First-principles data

According to r²SCAN+rVV10, polar orthorhombic (Pca21) HfO2 with Mg on 6.25% of the cation sites and Ta on 12.5% of the cation sites (stress-free, one quasi-random Hf26Ta4Mg2O64 cell, uniform polarization reversal with the polar and spacer layers swapping roles) (remark: not checked against measurements) has a transition-state energy for polarization switching, relative to the initial polar state of 63.5 meV per formula unit, a reaction energy of polarization switching, E_final − E_initial, without dopant rearrangement of 1.6 meV per formula unit and a spontaneous polarisation along c, taken as half the switched charge of 53.1 μC/cm2.